ZrO₂ + 3.12 at.% Sr + 3.12 at.% Mo (cation basis), orthorhombic Pbca, antipolar (zero external stress, random alloy modelled by one Zr₃₀SrMoO₆₄ SQS) was studied in r2SCAN+rVV10, where its effective coordination number of O equals 3.3 and its mean bond length of oxygen atoms equals 2.138 Å.
The reaction Mg-O + NH3 → Mg-NH2 + H-O of one molecule with one Mg-O bond in amorphous CaMgSi₂O₆ network (at one 2.1 Å bond picked for a low transition state, with the attacked Mg bonded to 5 O, and the leaving O to 1 Si, 2 Mg and 1 Ca at angles of 94°, 96° and 163° to the bond) was studied in r2SCAN+rVV10 (remark: this method missed its lab check on reaction energies; a learned potential made the glass; other bonds change too; the search is unsure in glasses with a metal), where its ΔrE relative to the infinitely separated molecule and glass, negative if exoergic equals 0.40 eV.
Within PBEsol on HSE06 geometries, a defect pair of indium incorporated on the gallium sublattice and iron incorporated on the gallium sublattice in hexagonal GaN (charge 0, spin 5/2, about Cs symmetry, nucleus: Ga with 4 N at 1.94 to 1.95 Å, 3.24 Å from the atom with the most spin, mean of 2 alike) is found to have a ⁶⁹Ga quadrupole coupling constant of -3.97 MHz and a net unpaired spin inside the atomic Voronoi polyhedron of 0.014 electrons.
a slab model of the orthorhombic Pca21 ZrO₂ (001) surface (free-standing, 6 cation layers) (polar axis c, with 1 × (O added as a peroxide) on each face per 27 Å² cell, faces named by its polarization as cut) was studied in r2SCAN on r2SCAN+rVV10 geometries (remark: not checked against measurements; the film left that phase as it relaxed, and what it became depends on the search; rough, as the bare film leaves this phase), where its peroxide formation energy per added O, referenced to the clean slab and O₂ (negative = exothermic) equals 0.121 eV.
The band of the wag of NH2 bonded to Hf and Si (mixed with the C-C stretch of CH3 bonded to C; N-C stretch of CH2 bonded to C and N; one mode per cell) at the reacting site after the step N-H* + Hf(NEtMe)4 → N-Hf(NEtMe)3* + HNEtMe on Si(100)-(2×1) with 0.5 ML NH₂ and 0.5 ML H (one of each on every dimer, NH₂ all on one side of the row) (cell area 1.2 nm²) was studied in rev-vdW-DF2 (remark: not checked against measurements; the product may have lower forms), where its IIR per cell (E ⊥ surface) equals 51 km/mol.
Mg on Hf's site next to Si on Hf's site in HfZrO4 (space group Pc) (polar orthorhombic phase, Hf and Zr in alternate (001) planes, charge -1, spin 1/2, about C1 symmetry, nucleus: Hf with 7 O at 2.08 to 2.22 Å, 3.51 Å from the atom with the most spin) was studied in DD-PBE0 on HSE06 geometries (remark: this charge is never the stable one; the isotropic part lacks core polarization), where its A_iso(¹⁷⁷Hf) equals -7.06 MHz and its ¹⁷⁷Hf dipolar HFC A_dip (A∥ = A_iso + 2A_dip) equals 0.19 MHz.
A random O atom in amorphous indium gallium zinc oxide with an atomic ratio of In:Ga:Zn = 2:3:1 (pristine) was studied in LAK with a full core hole on r2SCAN geometries (remark: such values missed their lab check; a learned potential made the glass), where its arithmetic mean of the oxygen K-edge onsets of the 3 sites with bonds to 1 indium, 1 gallium and 1 zinc atoms (defined at 0.25 Mb, 1 eV spectral broadening, energy axis calibrated with the measured ZnO peak) equals 532.14 eV, its 64-site mean of the normalised first moment M1/M0 of the O K-edge XAS (528–548 eV integration window, 1 eV broadening, calibrated against the measured ZnO peak) equals 538.54 eV, its center of gravity of the O K-edge absorption spectrum between 528 and 548 eV (broadened by 1 eV, calibrated against the measured peak of ZnO, lowest of 64 sites) equals 538.10 eV, its spectral centre of mass of the O K-edge absorption (528 to 548 eV, 1 eV smearing, calibrated using the measured peak of ZnO, maximum among 64 sites) equals 539.07 eV, its 1-sigma spread of the intensity-weighted mean energy of the O K-edge absorption over 64 sites equals 0.21 eV and its center of gravity of the O K-edge absorption between 528 and 548 eV, averaged over the 7 sites with 2 Ga and 1 Zn nearest neighbors (1 eV broadening, calibrated against the experimental ZnO peak) equals 538.66 eV.
Within RPBE//rev-vdW-DF2, PtF₆* ⟶ PtF₅* + F* on a 2.5 nm⁻² H-precovered, Si-terminated PtSi(011) surface (b < a < c) (surface cell area 1.58 nm²) (remark: it may split as it lands; further bonds break past the saddle) is found to have an activation barrier relative to the adsorbed reactant of 0.04 eV.
Within r2SCAN+rVV10, the 6-cation-layer unsupported (101) slab of anatase TiO₂ (space group I41/amd) (Sr-doped on Ti sites in a 2×1 cell, 1 Sr and 1 O vacancy per 39 Å² cell, bare, dopants in the outermost cation layer) (remark: not checked against measurements; includes a lasting rearrangement of the host; the k-mesh can miss a band edge) is found to have an ionisation potential of the dopant-side surface of 5.63 eV, an ionization energy (IE) on the side opposite the dopants of 7.66 eV, an EEA at the dopant-side face of 3.02 eV, an electron affinity (EA) at the face farther from the dopants of 5.05 eV and a computed band gap Eg (counting any surface states) of 2.6 eV.
An O atom (bonded to 3 In and 1 Zn at 2.08 to 2.24 Å) in a-InZnO (In:Zn = 2:1) (quenched sample no. 5, free of defects) was studied in HSE06 on r2SCAN geometries (remark: such values missed their lab check; a learned potential made the glass; the sign means little, as η is near 1), where its ¹⁷O quadrupole coupling C_Q (eQV_zz/h) equals -2.31 MHz.
Within DFT (PBEsol), Nb randomly substituted for Ta in Ta (space group Im3̄m) (25.0 for every 100 atomic sites of the perfect crystal) is found to have a g(EF), electronic density of states per atom at the Fermi level of 1.3 states/(eV atom).
a single Co adatom on Cu(100) with W in a quarter of its top layer was studied in DFT (PBEsol) (remark: not checked against measurements; a lower site may have been missed; the adatom is metastable, as it's lower once it enters or rearranges the surface; the adatom is partly embedded, or the surface buckles under it; the added element's arrangement is assumed), where its activation energy for adatom hopping along the easiest direction equals 0.643 eV and its exchange diffusion barrier with a surface atom equals 0.643 eV.
Within r2SCAN on r2SCAN+rVV10 geometries, an unsupported w-GaN(0001) film (P6_3mc, 7 cation layers) (2×2 cell, 3 pairs of OH⁻ (+ face) and H⁺ (− face), 1 Ga → Al per 35 Å² cell, dopants in the outermost cation plane at the + face) (remark: the same calculation in r2SCAN+rVV10 missed its lab check) is found to have a segregation energy relative to the film center (negative = favorable) of -0.504 eV per Al.
one Cl atom replacing one O atom in a-InGaZnO₄ at a reduced density of 5.24 g/cm³ (EF at the CBM, chemical potentials referenced to ½Cl₂ and ½O₂) was studied in DD-PBE0 (remark: a learned potential made the glass; not checked against measurements), where its standard deviation of the formation energy over sites, charge state +1 equals 0.26 eV.
Interstitial Al in As2Se3 (space group C2/m) (in the growth that favours it most, with chemical potentials relative to the elements of -2.17 eV for Al) was studied in r2SCAN+rVV10 with HSE06 band edges (remark: a lower state may be missing; not checked against measurements), where its formation energy at the VBM for charge state -1 equals 2.88 eV.
Within DFT (PBEsol), a defect pair of a missing zirconium atom and the fluorine interstitial in Al3 Zr1 (space group I4/mmm) (tetragonal D0₂₃ phase, Pearson symbol tI16) (remark: not checked against measurements) is found to have a formation energy relative to the most stable F site in the extreme Al-rich limit, where a native defect has zero formation energy of 0.00 eV, a formation energy relative to the most stable F site in the extreme Zr-rich limit, where a native defect has zero formation energy of 1.38 eV and an E_f − E_f,min for F sites at mid-range chemical potentials of 0.08 eV.
thermal ALD of Ir on Ir(100) from Ir(EtCp)(cod), then O3, then H2 (doses: 10 Pa for 2 s then 100 Pa for 10 s then 100 Pa for 10 s, with 5 s purges, cod: 1,5-cyclooctadiene) was studied in a mean-field microkinetic model on RPBE//rev-vdW-DF2 (worse than guessing on published processes) (remark: this model missed its lab check; the model has no sink for the precursor's carbon, so any that stays limits growth; etching; that may be false, as this functional puts deposition too far uphill; etching may be this functional's error), where its net Ir growth per cycle at 100 °C equals -1500 atoms/nm², its net Ir growth per cycle at 200 °C equals -1.5e+07 atoms/nm², its net Ir growth per cycle at 300 °C equals -1.2e+07 atoms/nm² and its net Ir growth per cycle at 400 °C equals -1e+07 atoms/nm².
Within PW6B95-D3(BJ)//ωB97X-D3(BJ), the reactant complex (RC) of the oxidative addition RuH₂(PF₃)₃(g) + SiH₂Cl₂(g) → RuH₂(SiH₂Cl)Cl(PF₃)₃(g) (S = 0) (remark: not checked against measurements) is found to have a H(298 K) − ΣH(free reactants, 298 K) of -107.3 kJ/mol.
Within TASK, interstitial fluorine near the interface between amorphous Al₂O₃ and the underlying amorphous InGaZn₄O₇ (host a-Al₂O₃, depth from interface 1: 3.7 Å, bonded neighbors: 1 Al at q = +1, 2 Al at q = -1) (remark: one site in one model; shallow levels aren't counted) is found to have a q for E_VBM ≤ EF ≤ E_CBM in a-InGaZn₄O₇ of -1 e.
Within B2GP-PLYP-D3(BJ)//ωB97X-D3(BJ), the gas-phase dissociative electron attachment e⁻ + TeH(NEt2) → TeH⁻ + NEt2 (remark: not checked against measurements) is found to have a thermochemical reaction threshold ΔE(0 K) of -0.29 eV.
Within r2SCAN ΔSCF on r2SCAN+rVV10 geometries, a surface Hf atom (bonded to 6 O, and to S of the adsorbate; 1.4 Å below the adsorbate-free surface's top heavy atom) beside intact adsorbed thiophene on clean monoclinic HfO₂(1̄11) surface (θ = 0.76 nm⁻²) (remark: its lab check passed, but had no case like this; less sure for a transition metal in a compound) is found to have a Hf 4f7/2 binding energy shift relative to the substrate peak of 0.09 eV, an initial-state component of the Hf 4f7/2 binding energy shift with respect to the substrate line of 0.07 eV and a final-state relaxation term in BE(Hf 4f7/2) − BE(substrate Hf 4f7/2) of 0.02 eV.
Within PBEsol on r2SCAN geometries, an extra Ag atom in organosilicate glass (SiCOH) with one methyl group to each Si (charge state 0, averaged over cells) (remark: not checked against measurements; the glass is a bond-switching model) is found to have a migration barrier over 10 Å from the lowest-energy site of 0.34 eV.
Tl-doped 4H-SiC (P6₃mc, 3.0×10²¹ cm⁻³, 6.25% of C sites substituted) (periodic supercell, dopant charge state q = 0, h site next to 4 Si, undoped r2SCAN cell parameters, site point group 3m, SOC not included) was studied in TASK on r2SCAN geometries (remark: not checked against measurements; the structure may be peculiar to so small a cell; another form is close in energy, and other methods may prefer it), where its Ē(Tl p, CB) − E_VBM equals 3.48 eV, its bottom of the Tl p level in the conduction band (above the valence band edge) equals 2.95 eV, its top of the Tl p level in the conduction band above the valence band edge equals 3.94 eV, its occupation of the Tl p-like state in the conduction band equals 0.0 % and its share on Tl of the Tl p level in the conduction band equals 35 %.
the transition state of the first step in aqueous-phase Hf-O cleavage of the HfO₂ model compound Hf(OH)₃-OHf(OH)₃ by F⁻ (4 further explicit waters, etchant at 1 mol/L, a path on which the metal first binds the new group; at this point: Hf-F forms) was studied in ωB97M-V/SMD//B3LYP-D4, where its WBI of the Hf–O bond to the leaving group equals 0.49, its IAO partial charge of the central Hf equals 1.71 e, its q_IAO(leaving O) equals -0.82 e and its Wiberg index of the developing Hf···F bond equals 0.12.